amorphous InGaZnO4 of low density (4.75 g/cm³), Zn atom (bonded to 4 O; 3.57 Å from the defect) at an O vacancy (charge 0; the missing O was bonded to 3 In and 1 Ga; nearest metals In at 2.0 Å, Ga at 2.0 Å, In at 2.2 Å, In at 2.5 Å and Zn at 3.5 Å) by r2SCAN meta-GGA (remark: not checked against measurements; a learned potential made the glass; with the core hole its sign may differ) → initial-state Zn 1s binding-energy shift (relative to its element's mean in the defect-free film) 0.29 eV, initial-state Zn 1s binding-energy shift (relative to the same atom without the defect) 0.00 eV